DFT results

Formula; Symmetry; Theory; Remark; Conduction-band effective mass [m_e]
Pb4CdS5; I4; LAK; -; 0.29
LiGeN; Pnma; PBEsol; doubtful; 1.52